First-principles data

With ωB97M-V//ωB97X-D3(BJ), we obtain for the gas-phase dissociation MoCl2(NMe2)⁺ → MoCl2 + NMe2⁺ (rearranged) (remark: not checked against measurements) an E_diss at 0 K of 1.34 eV.
Calculations on the gas-phase dissociation SePhCl⁺ → SeCl + Ph⁺ with ωB97M-V//ωB97X-D3(BJ) (remark: not checked against measurements) yield an E_diss at 0 K of 2.99 eV.
With ωB97M-V//ωB97X-D3(BJ), we obtain for the gas-phase dissociation AsCl2(hmds)⁻ → AsCl(hmds) + Cl⁻ (hmds: bis(trimethylsilyl)amido) (remark: not checked against measurements) an E_diss at 0 K of 1.31 eV.
With ωB97M-V//ωB97X-D3(BJ), we obtain for the gas-phase dissociation NbCl5(SMe2)⁺ (in loosely held pieces) → NbCl4(SMe2) + Cl⁺ (remark: not checked against measurements; DFT may falsely share the charge between the ion's pieces) an E_diss at 0 K of 6.86 eV.
Calculations on the gas-phase dissociation YCl3(thf)⁻ → YCl2(thf)⁻ (as loosely held pieces) + Cl (thf: tetrahydrofuran) with ωB97M-V//ωB97X-D3(BJ) (remark: not checked against measurements) yield an E_diss at 0 K of 5.44 eV.
Calculations on the gas-phase dissociation ScCl2(NEt2)⁺ → ScCl2⁺ + NEt2 with ωB97M-V//ωB97X-D3(BJ) (remark: not checked against measurements) yield an E_diss at 0 K of 3.16 eV.
Calculations on the gas-phase dissociation Pt(vtms)(CO)2⁺ → Pt(vtms)(CO) + CO⁺ (vtms: vinyltrimethylsilane) with ωB97M-V//ωB97X-D3(BJ) (remark: not checked against measurements) yield an E_diss at 0 K of 7.54 eV.
With ωB97M-V//ωB97X-D3(BJ), we obtain for [NbCl5(C2H4)]⁺ in a rearranged structure → NbCl5 + [C2H4]⁺ (gas phase) (remark: not checked against measurements) an E_diss at 0 K of 1.26 eV.
With ωB97M-V//ωB97X-D3(BJ), we obtain for the gas-phase dissociation HfF4(PMe3)⁻ → HfF3(PMe3)⁻ (as loosely held pieces) + F (remark: not checked against measurements; the ion is at best metastable; a dipole-bound anion wouldn't show in this basis) an E_diss at 0 K of 6.14 eV.
Calculations on the gas-phase dissociation NbF4(NEtMe)⁺ → NbF4⁺ + NEtMe with ωB97M-V//ωB97X-D3(BJ) (remark: not checked against measurements; the ion is at best metastable) yield an E_diss at 0 K of 2.50 eV.
With ωB97M-V//ωB97X-D3(BJ), we obtain for the gas-phase dissociation P(SiMe3)Cl2⁺ → PCl2 + SiMe3⁺ (remark: not checked against measurements) an E_diss at 0 K of 0.91 eV.
Calculations on the gas-phase dissociation AsH2(hmds)⁻ (in loosely held pieces) → AsH2 + hmds⁻ (hmds: bis(trimethylsilyl)amido) with ωB97M-V//ωB97X-D3(BJ) (remark: not checked against measurements) yield an E_diss at 0 K of 0.41 eV.
Calculations on the gas-phase dissociation ScCp2(SiH3)⁺ (rearranged) → ScCp(SiH3) + Cp⁺ with ωB97M-V//ωB97X-D3(BJ) (remark: not checked against measurements) yield an E_diss at 0 K of 5.65 eV.
With ωB97M-V//ωB97X-D3(BJ), we obtain for the gas-phase dissociation PtCl2(cod)⁻ → PtCl(cod) + Cl⁻ (cod: 1,5-cyclooctadiene) (remark: not checked against measurements) an E_diss at 0 K of 1.26 eV.
With ωB97M-V//ωB97X-D3(BJ), we obtain for the gas-phase dissociation Sc(OEt)3⁺ → Sc(OEt)2 + OEt⁺ (rearranged) (remark: not checked against measurements) an E_diss at 0 K of 2.40 eV.
Calculations on the gas-phase dissociation Se(OH)(OtBu)⁺ → Se(OtBu) + OH⁺ with ωB97M-V//ωB97X-D3(BJ) (remark: not checked against measurements) yield an E_diss at 0 K of 7.74 eV.
Calculations on the gas-phase dissociation Cu(nacnac)(NCMe)⁺ (rearranged) → Cu(NCMe)⁺ + nacnac (NCMe: acetonitrile, nacnac: N,N'-dimethyl-2,4-pentanediiminato) with ωB97M-V//ωB97X-D3(BJ) (remark: not checked against measurements) yield an E_diss at 0 K of 3.46 eV.
With ωB97M-V//ωB97X-D3(BJ), we obtain for the gas-phase dissociation MoCl5(hmds)⁻ → MoCl4(hmds)⁻ + Cl (hmds: bis(trimethylsilyl)amido) (remark: not checked against measurements; far from the other functionals) an E_diss at 0 K of 1.51 eV.
Calculations on the gas-phase dissociation MgCp(OSiMe3)⁻ → MgCp⁻ + OSiMe3 with ωB97M-V//ωB97X-D3(BJ) (remark: not checked against measurements) yield an E_diss at 0 K of 4.09 eV.
Calculations on the gas-phase dissociation NiH(iPr-amd)⁻ → Ni(iPr-amd) + H⁻ (iPr-amd: N,N'-diisopropylacetamidinato) with ωB97M-V//ωB97X-D3(BJ) (remark: not checked against measurements) yield an E_diss at 0 K of 2.95 eV.
With ωB97M-V//ωB97X-D3(BJ), we obtain for the gas-phase dissociation Sn(tBu)(NMe2)2⁺ → Sn(tBu)(NMe2) + NMe2⁺ (rearranged) (remark: not checked against measurements) an E_diss at 0 K of 1.00 eV.
Calculations on the gas-phase dissociation SbCl2(NHtBu)⁺ → SbCl(NHtBu) + Cl⁺ with ωB97M-V//ωB97X-D3(BJ) (remark: not checked against measurements; the ion is at best metastable) yield an E_diss at 0 K of 8.10 eV.
With ωB97M-V//ωB97X-D3(BJ), we obtain for isolated BCl2(NC4H8)⁺ dissociating to BCl2 and NC4H8⁺ in a rearranged form (ligand: pyrrolidino) (remark: not checked against measurements) an E_diss at 0 K of 1.84 eV.
Calculations on the gas-phase dissociation SbCl2(NHtBu)⁻ → SbCl2⁻ + NHtBu with ωB97M-V//ωB97X-D3(BJ) (remark: not checked against measurements; a ground state's spin is unsure) yield an E_diss at 0 K of 2.30 eV.